First-principles data

compound  space group  system  method  remark  result
dicobalt silicide/silicon(110) contact, with Cl segregated at the interface  -  -  r2SCAN meta-GGA  -  specific interfacial energy 0.55 J m-2
Ca3Ga2Si3O12  Ia-3d  at 300 K  r2SCAN meta-GGA  -  % of heat-carrying phonon scattering from 4ph processes 3
R3m InSe(0001) on Fd-3m C(110)  -  -  r2SCAN+rVV10  -  separation work 0.34 J m-2; potential step due to the interface dipole 0.04 eV
Zr2AuB2  Cmmm  197Au Mössbauer spectrum  r2SCAN meta-GGA  -  quadrupolar splitting for Au 0.22 mm/s
HfTi2Mn9  #12  -  r2SCAN meta-GGA  -  distance to the convex hull 83 meV per atom
CsBeAuS2  Cmme  -  r2SCAN+rVV10  -  principal EFG component V_zz at the Au site -43.6 ×10²¹ V/m²; asymmetry parameter of the electric field gradient at Au 0.92; absolute value of eQV_zz/h at the gold nucleus 577 MHz; highest ν_NQR(Au) 326 MHz
V2Se3  #15  -  HSE06 hybrid DFT  -  calculated band gap 0.20 eV
BaCaO2  #62  electrons as charge carriers  HSE06 + spin-orbit coupling  -  Seebeck coefficient at 600 K and a carrier concentration of 1e+18 cm⁻³ -548 μV/K; Seebeck coefficient at 600 K and a carrier concentration of 1e+19 cm⁻³ -351 μV/K; Seebeck coefficient at 600 K and a carrier concentration of 1e+20 cm⁻³ -168 μV/K; Seebeck coefficient at 600 K and a carrier concentration of 1e+21 cm⁻³ -63 μV/K
Ba2PtAuN  #123  -  r2SCAN+rVV10  -  visible light transmission (VLT) through a 10 nm film 61 %
IrZnIn  #47  -  r2SCAN meta-GGA  -  principal EFG component V_zz at the Ir site -15.1 ×10²¹ V/m²; asymmetry parameter of the electric field gradient at Ir 0.03; absolute value of eQV_zz/h at the iridium nucleus 298 MHz; highest ν_NQR(Ir) 149 MHz
SrSnO3  #74  Al_Sn, in the growth limit that most favours this defect  r2SCAN with HSE06 band edges  further charges may be stable; The perfect crystal gains by a distortion that a defect or a carrier set off in another calculation, so it is probably unstable at 0 K, and these numbers are for the undistorted form  midgap formation energy 1.08 eV
Cu2ZnSiSe2S2  Fmm2  holes  HSE06 + spin-orbit coupling  -  Seebeck coefficient at 900 K and a carrier concentration of 1e+18 cm⁻³ 732 μV/K; Seebeck coefficient at 900 K and a carrier concentration of 1e+19 cm⁻³ 534 μV/K; Seebeck coefficient at 900 K and a carrier concentration of 1e+20 cm⁻³ 341 μV/K; Seebeck coefficient at 900 K and a carrier concentration of 1e+21 cm⁻³ 170 μV/K
cubic lead titanate (100) deposited on tetragonal AlInP2(001) [zincblende (100)]  -  -  r2SCAN+rVV10 with HSE06 band edges  -  valence band step from AlInP2 to PbTiO3 -1.81 eV; conduction band step from AlInP2 to PbTiO3 -1.30 eV
Fm-3m PbS(110) on I-42d CuAlTe2(110)  -  -  r2SCAN+rVV10 with HSE06 band edges  this method missed its lab check  conduction band step from CuAlTe2 to PbS -1.90 eV
Al2CO  #122  -  r2SCAN meta-GGA  signs depend on the cell's orientation  r41^el 0.20 pm/V; r63^el 0.20 pm/V
BaNbSbO6  #163  O_i, in the growth limit that most favours this defect  r2SCAN with HSE06 band edges  -  defect formation energy of the +3 charge state for E_F at the valence band edge -1.16 eV; defect formation energy of the +1 charge state for E_F at the valence band edge 0.87 eV
Mg6ZnVO8  #123  -  r2SCAN meta-GGA  -  minimum magnon velocity v_min 0.66 km s⁻¹
Zr3CoIr2ZnAl2  #38  Mössbauer signal from 193Ir nuclei  r2SCAN meta-GGA  -  quadrupolar splitting for Ir 5.90 mm/s; principal EFG component V_zz at the Ir site 38.1 ×10²¹ V/m²; asymmetry parameter of the electric field gradient at Ir 0.14
thortveitite (Sc2Si2O7)  -  Sc_Si, in the growth limit that most favours this defect  r2SCAN with HSE06 band edges  -  midgap formation energy 1.48 eV
wakefieldite (YVO4)  -  antisite vanadium on the Y sublattice  r2SCAN with HSE06 band edges  -  charge-state transition level (+/2+) referenced to the VBM 1.57 eV; charge-state transition level (+/2+) under the CBM 2.92 eV; charge-state transition level (0/+) referenced to the VBM 2.17 eV; charge-state transition level (0/+) under the CBM 2.32 eV; charge-state transition level (−/0) referenced to the VBM 3.80 eV; charge-state transition level (−/0) under the CBM 0.69 eV
CoNi4Rh2Ir  #10  -  r2SCAN meta-GGA  -  asymmetry parameter of the electric field gradient at Co 0.24; principal EFG component V_zz at the Ir site 4.99 ×10²¹ V/m²; asymmetry parameter of the electric field gradient at Ir 0.99
orthorhombic bismuth sulfide (100) deposited on trigonal silicon nitride (10-10)  -  -  r2SCAN+rVV10 with HSE06 band edges  -  conduction band step from Si3N4 to Bi2S3 -4.62 eV
P-62m TaN(10-10) on P42/mnm SnO2(100)  -  -  r2SCAN+rVV10  -  shortest nearest-neighbour distance across the interface 1.94 Å; potential step due to the interface dipole -1.25 eV
HfIrGa  #62  -  r2SCAN meta-GGA  -  principal EFG component V_zz at the Ir site 24.5 ×10²¹ V/m²; asymmetry parameter of the electric field gradient at Ir 0.83
Ba2Ca2As2O  #139  hole transport  HSE06 + spin-orbit coupling  -  Seebeck coefficient at 300 K and a carrier concentration of 1e+21 cm⁻³ 22 μV/K
Rb2Fe2Cl7  #12  -  HSE06 hybrid DFT  -  calculated direct band gap 1.25 eV
bismuth selenide/tungsten diselenide bilayer  -  -  r2SCAN+rVV10 with HSE06 band edges  unreliable, as it has next to no gap; this method failed a lab check: barrier for holes  valence band step from Bi2Se3 to WSe2 0.990 eV
Na2TlHgCl6  #146  -  r2SCAN+rVV10  -  principal EFG component V_zz at the Hg site 1.77 ×10²¹ V/m²; asymmetry parameter of the electric field gradient at Hg 0.02; absolute value of eQV_zz/h at the mercury nucleus 16.6 MHz; highest ν_NQR(Hg) 8.28 MHz
Co2Pt  I4/mmm  -  r2SCAN meta-GGA  -  compression modulus 228 GPa
BiFeO4  #65  -  r2SCAN meta-GGA  -  mean-field ordering temperature 302 K; paramagnetic Curie–Weiss temperature -403 K; max. magnon speed 18 km s⁻¹
CoPt2Zn  I4/mmm  -  r2SCAN + spin-orbit coupling  -  orbital moment per Pt atom (M ∥ c) 0.031 μ_B; m_orb(Co) for M ∥ a 0.072 μ_B; m_orb(Pt) for M ∥ a 0.036 μ_B
K2NpPu2S6  #12  -  r2SCAN+rVV10  -  net spin moment 1.18 μB/atom